First-principles data

Cd₂BaRb₂SeS₃ in Cm, monoclinic was studied in r²SCAN (remark: doubtful), where its directional harmonic mean hole mass ⟨1/m_h*⟩⁻¹ equals 1.123 mₑ.